Compound & Symmetry & Theory & Calculated bandgap energy [eV] \\
\hline
HfTiPd2Cu2Al2 & P-4m2 & DFT (r2SCAN) & 0.00 \\
hR24-WB3 & R-3m & TM & 0.00 \\